hexagonal WOs3 intermetallic (space group P63/mmc, No. 194) by DFT (PBE) -> calculated band gap 0.00 eV
orthorhombic zirconium nitride bromide (space group Pmmn, No. 59) by optB86b-vdW -> calculated band gap 1.80 eV
orthorhombic K2Zn3SiAs4 (space group C222, No. 21) by hybrid DFT (HSE06) -> calculated band gap 1.01 eV
Sc2Ti2O5Se2 (space group I4/mmm) by hybrid DFT (HSE06) -> calculated band gap 1.29 eV